Computed values

Crystal	Symmetry	Case	Method	Result
niobium iron antimonide (NbFeSb)	No. 216	(001)-plane biaxial strain: -2%	PBEsol	volume 17 Å³ per atom
Zn4S3Se	P-4m2	at 16 GPa	r2SCAN	change in volume -14.17 %
ZrCoZn	No. 63	+1.6% axial strain in the [001] direction	HISS	volume 15 Å³ per atom
MgBeSn2P2As2	No. 1	(001)-plane biaxial strain: +1%	HSE06	lattice constant a 5.755 Å; lattice constant b 5.761 Å; lattice constant c 6.989 Å; density 4.233 g/cm³; mean distance to the nearest neighbour 2.357 Å; shortest distance from Be to its first shell of neighbours 2.208 Å